[rev-vdW-DF2] transition state for diffusion of H into the ferromagnetic Ni(111) surface, 2.1 H atoms per nm², between the lowest-energy surface and subsurface (depth ≤ 2.15 Å) sites: maximum host-atom displacement = 0.12 Å, E_strain(host) = 0.20 eV
[rev-vdW-DF2] interstitial H in the subsurface of Si-terminated CoSi2(111), H: 2.0 at./nm², strongest-binding site 2.58–5.16 Å deep: maximum host-atom displacement = 0.20 Å, E_strain(host) = 0.19 eV
[rev-vdW-DF2] atomic H on the Rh(100) surface, 1.7 H atoms/nm², most stable site: maximum host-atom displacement = 0.03 Å, E_strain(host) = 0.01 eV
[rev-vdW-DF2] subsurface carbon occupying an interstitial position in Si-terminated C54-type TiSi2(111), axes a < b < c, 1.5 C atoms/nm², most stable site up to 2.15 Å deep (remark: the clean surface is partly reconstructed; a host atom moved far off its site): maximum host-atom displacement = 1.30 Å, E_strain(host) = 1.81 eV